crystal & symmetry & functional & result \\
\hline
BaAgBi & P63/mmc & HSE06 & calculated electronic band gap 0.00 eV \\
ordered Cs0.5K0.5TlI2 & P2/m & r2SCAN+rVV10 & me* 0.47 mₑ \\
KCaPuCl6 & P-31c & r2SCAN+rVV10 & magnetization M 0.56 Bohr magnetons per atom \\
SrZrO3 & P4/mbm & r2SCAN & magnitude of the Zr quadrupole coupling constant 1.61 MHz; position of the highest-frequency peak in the zirconium NQR spectrum 0.484 MHz \\
Rb4FeS4 & P42/nmc & r2SCAN+rVV10 & principal component of the electric field gradient at the sulfur site 8.58 ×10²¹ V/m²; electric field gradient asymmetry η at the sulfur nucleus 0.49; magnitude of the S quadrupole coupling constant 14.4 MHz; position of the highest-frequency peak in the sulfur NQR spectrum 7.48 MHz \\
Ca2Au7Al3 & P2/m & r2SCAN & Au 5d orbital occupancy per atom 9.7; occupied Au 5d band center relative to the Fermi level -5.06 eV; Al 3p orbital occupancy per atom 2.7; occupied Al 3p band center relative to the Fermi level -3.70 eV \\
CH8CuN2O5P2 & C2/c & r2SCAN+rVV10 shifted to the HSE06 gap & n(0) 1.63; ε_inf 2.65; real part of the complex refractive index at 589 nm 1.64; zero-frequency electronic birefringence Δn(0) 0.054; optical anisotropy Δn (589 nm) 0.057; Abbe value 59 \\
V17Mn3Si12 & Amm2 & r2SCAN & ρλ along the worst axis 32.8 ×10⁻¹⁶ Ω m²; transport spin polarization Pt -10 % \\